r2SCAN meta-GGA predicts that a Ga_Hg center (4-fold site) in Cs2H2Hg3OI8 (P1, triclinic) (1 out of 6) has a ⟨dNN⟩ (dopant site, 4-fold coordination) of 2.585 Å.

r2SCAN meta-GGA predicts that a Ge_Ga center in InGaAs2 (I-42d, tetragonal) (Ge doping level: 10%) (remark: doubtful: the k-mesh, or the interpolation on it, may be too coarse) has a ⟨dNN⟩ (dopant site, 4-fold coordination) of 2.482 Å.

r2SCAN meta-GGA gives a N_O center in Hg2OCl (P-1, triclinic) (1 out of 8) (remark: doubtful: the result may have an error that comes from the set-up or the analysis) a ⟨dNN⟩ (dopant site, 4-fold coordination) of 2.387 Å.

DFT (PBEsol) gives a Sb_Sn center in Cu2HgSnTe4 (I-42m, tetragonal) (1 out of 4) a ⟨dNN⟩ (dopant site, 4-fold coordination) of 2.860 Å and a lattice volume change on a per-atom basis of 0.343 %.

r2SCAN meta-GGA predicts that a Re_Ge center (site 1 of 2) in GeSe2 (Fdd2, orthorhombic) (1 out of 12) has a ⟨dNN⟩ (dopant site, 4-fold coordination) of 2.454 Å and a lattice volume change on a per-atom basis of -0.647 %.

r2SCAN meta-GGA predicts that a Ge_Au center in CuAuO2 (I4_122, tetragonal) (1 out of 8) has a ⟨dNN⟩ (dopant site, 4-fold coordination) of 1.783 Å and a lattice volume change on a per-atom basis of -0.552 %.

r2SCAN meta-GGA gives a Se_Ag center in chalcopyrite AgInS2 (I-42d, tetragonal) (1 out of 8) (remark: doubtful: a label or description may not fit the structure that was computed) a ⟨dNN⟩ (dopant site, 4-fold coordination) of 2.896 Å.

r2SCAN meta-GGA predicts that B substituting for Hg in zinc-blende HgSe (F-43m) (12.5% B) has a ⟨dNN⟩ (dopant site, 4-fold coordination) of 2.090 Å and a lattice volume change on a per-atom basis of -6.731 %.